Simulation summary

| crystal | case | method | remark | ¹¹⁵In quadrupole coupling C_Q (eQV_zz/h) [MHz] | asymmetry parameter of the nuclear quadrupole interaction |
|---|---|---|---|---|---|
| a-InGaZnO4 (cooling rate 270 K/ps) | In atom (bonded to 4 O; 3.66 Å from the defect) at an O vacancy (charge +2; the missing O was bonded to 1 In, 1 Ga and 1 Zn; nearest metals In at 1.9 Å, Zn at 2.0 Å, Ga at 2.5 Å, Ga at 3.1 Å and Ga at 3.3 Å) | r2SCAN meta-GGA | such values missed their lab check, which had only other elements; a learned potential made the glass | 282 | 0.36 |